The removal of one surface atom as PCl3(g) on initially bare InP(110), after adsorbing 4.1 Cl per nm² (1.47 nm² cell) was studied in RPBE//r2SCAN+rVV10 (remark: not checked against measurements; a rebuilt layer, which a real surface needn't reach; an upper bound), where its lowest removal energy found among the sites, with any ligands supplied by the surface equals 2.90 eV.

The point defect Zn_i in rutile germanium dioxide was studied in HSE06 hybrid DFT, where its closest zinc–oxygen distance, charge state +2 equals 1.85 Å.

Within r2SCAN meta-GGA, Al substituting for Ru at the Σ3 (111)[1-10] symmetric tilt grain boundary in RuAl with the CsCl structure (minimum-energy site, area per antisite 0.62 nm²) is found to have a shortest Al-Ru interatomic distance around the antisite of 2.40 Å, a d_min(Al-Al) from the antisite atom of 2.57 Å, a q_Bader(Al antisite) of 1.71 e, a Hirshfeld magnetic moment of the Al antisite of 0.00 Bohr magnetons and a volume of the Voronoi cell centred on the Al antisite atom of 13.8 Å³.

Ta at the Mo(110)/TiN(111) coincidence interface with N-terminated TiN (0.98 nm² of interface per solute atom, surface cell ratio 14:13, relative rotation 0.8°, residual TiN strain 0.2% / -2.7%) was studied in r2SCAN meta-GGA (remark: not checked against measurements; an idealized interface, with no sites tried inside the TiN), where its segregation energy at the most stable site, relative to a substitutional site in bulk Mo (negative = favorable segregation) equals -0.64 eV.

Within r2SCAN-D4//ωB97X-D3(BJ), the gas-phase ion-pair formation e⁻ + InMeEt → InEt⁺ + CH3⁻ + e⁻ (remark: not checked against measurements) is found to have a thermochemical onset at 0 K of 8.05 eV.

An ordered monolayer of the phosphonic acid C6H7O3P (R-PO(OH)2 → RPO3* + H2, R = phenyl) on bare (100) surface of TiN (3.74 molecules/nm², 1 per cell) was studied in rev-vdW-DF2 (remark: this kind of calculation missed its lab check), where its height of the monolayer's topmost atom above that of the uncoated surface, excluding hydrogen atoms equals 7.0 Å.

Within optB88-vdW//rev-vdW-DF2, NH adsorbed on Ru(0001) (A = 1.02 nm²) (remark: a forced packing, past saturation) is found to have a ΔEf per adsorbate at 16.7 nm^-2 vs. NH3(g) and H2(g), mean of 0.60 eV.

The point defect Ag_i in hafnium nitride (HfN) in Fm-3m, cubic was studied in PBEsol on r2SCAN geometries (remark: not checked against measurements; it pushes an atom of N off its site), where its E_sol(Ag) vs. bulk Ag equals 10.93 eV.